DFT results

According to r2SCAN+rVV10, In4CdAs4S [R3m, rhombohedral] (at 600 K) has a median free path (heat carriers) of 92 nm, a median speed (heat carriers) of 2.0 km/s and a median lifetime (heat carriers) of 41 ps.
According to r²SCAN, CeAgGe [P63mc] (at 600 K) has a median free path (heat carriers) of 15 nm, a median speed (heat carriers) of 2.1 km/s and a median lifetime (heat carriers) of 5.6 ps.